Calculated properties

## LaPt₂Zn intermetallic in R3̄m
r²SCAN results
permittivity at 633 nm (ε1): -1.9
permittivity at 633 nm (ε2): 19

## La2Ge2Te in R-3m
r2SCAN+rVV10 results
permittivity at 633 nm (ε1): -2.7
permittivity at 633 nm (ε2): 13

## D023 HfAl3 in I4/mmm
r²SCAN results
permittivity at 633 nm (ε1): 1.3
permittivity at 633 nm (ε2): 33

## TaPt6Zn in P4/mmm
r²SCAN results
permittivity at 633 nm (ε1): 11
permittivity at 633 nm (ε2): 29

## Ti₂SnN (titanium tin nitride) in R3m
r²SCAN results
permittivity at 633 nm (ε1): 4.3
permittivity at 633 nm (ε2): 18

## Zr₂TiAuC (zirconium titanium gold carbide) in P4/mmm
r²SCAN results
permittivity at 633 nm (ε1): 7.3
permittivity at 633 nm (ε2): 19

## Ca3RhSn in Fmmm
r²SCAN results
permittivity at 633 nm (ε1): -4.0
permittivity at 633 nm (ε2): 17

## CoPd₂Pt intermetallic in P4/mmm
r²SCAN results
permittivity at 633 nm (ε1): -17
permittivity at 633 nm (ε2): 23

## Ca₃In₈ intermetallic in C2/m
r²SCAN results
permittivity at 633 nm (ε1): -10
permittivity at 633 nm (ε2): 23

## NbNiCuZn intermetallic in F4̄3m
r²SCAN results
permittivity at 633 nm (ε1): 5.1
permittivity at 633 nm (ε2): 26

## Ni₅Ir intermetallic in P6̄2m
r²SCAN results
permittivity at 633 nm (ε1): -13
permittivity at 633 nm (ε2): 31

## LaScS₂ (lanthanum scandium sulfide) in R3̄m
r²SCAN results
permittivity at 633 nm (ε1): -4.1
permittivity at 633 nm (ε2): 2.3

## CaMnN₃ (calcium manganese nitride) in Cmcm
r²SCAN results
permittivity at 633 nm (ε1): 4.7
permittivity at 633 nm (ε2): 15

## KYCuSe₃ (potassium yttrium copper selenide) in P2₁/m
r2SCAN+rVV10 results
permittivity at 633 nm (ε1): 4.0
permittivity at 633 nm (ε2): 1.8

## Ni5B3 in I4/mcm
r²SCAN results
permittivity at 633 nm (ε1): -11
permittivity at 633 nm (ε2): 19

## KIr₂As₂ (potassium iridium arsenide) in I4/mmm
r²SCAN results
permittivity at 633 nm (ε1): 11
permittivity at 633 nm (ε2): 8.5

## Sr₂AuIn₂ intermetallic in C2/m
r²SCAN results
permittivity at 633 nm (ε1): -2.5
permittivity at 633 nm (ε2): 15

## FeNi₃ intermetallic in C2/m
r²SCAN results
permittivity at 633 nm (ε1): -7.7
permittivity at 633 nm (ε2): 27

## ScTiNi₄Ga₂ intermetallic in P6̄m2
r²SCAN results
permittivity at 633 nm (ε1): 4.0
permittivity at 633 nm (ε2): 20

## Sc₂MgAu₄Al intermetallic in R3̄m
r²SCAN results
permittivity at 633 nm (ε1): -7.7
permittivity at 633 nm (ε2): 8.0

## Fe₆Al₂B (iron aluminum boride) in Fm3̄m
r²SCAN results
permittivity at 633 nm (ε1): -4.5
permittivity at 633 nm (ε2): 18

## ordered Y₃CSe₁.₅S₀.₅ in C2/m
r²SCAN results
permittivity at 633 nm (ε1): 6.5
permittivity at 633 nm (ε2): 4.4

## Rh₂Pt₆Sn intermetallic in P4₂/mnm
r²SCAN results
permittivity at 633 nm (ε1): -14
permittivity at 633 nm (ε2): 23

## V₂CSe₂ in R3̄m
r2SCAN+rVV10 results
permittivity at 633 nm (ε1): 12
permittivity at 633 nm (ε2): 16

## Ca₂TiIr₄Ge₃ (calcium titanium iridium germanide) in P4̄m2
r²SCAN results
permittivity at 633 nm (ε1): 2.7
permittivity at 633 nm (ε2): 18

## PdAu₃ intermetallic in I4/mmm
r²SCAN results
permittivity at 633 nm (ε1): -6.0
permittivity at 633 nm (ε2): 14

## YGaSi in Imma
r²SCAN results
permittivity at 633 nm (ε1): -2.8
permittivity at 633 nm (ε2): 24

## CaHfSb₂ (calcium hafnium antimonide) in R3m
r2SCAN+rVV10 results
permittivity at 633 nm (ε1): 4.7
permittivity at 633 nm (ε2): 8.3

## Ni₃FeSe₄ (nickel iron selenide) in P4̄3m
r²SCAN results
permittivity at 633 nm (ε1): -4.2
permittivity at 633 nm (ε2): 9.9

## MgIn₂ intermetallic in P2/m
r²SCAN results
permittivity at 633 nm (ε1): -39
permittivity at 633 nm (ε2): 17

## HfMoSb₄ (hafnium molybdenum antimonide) in Cm
r²SCAN results
permittivity at 633 nm (ε1): 15
permittivity at 633 nm (ε2): 26

## YPdAl₃ intermetallic in P2₁/m
r²SCAN results
permittivity at 633 nm (ε1): -0.80
permittivity at 633 nm (ε2): 23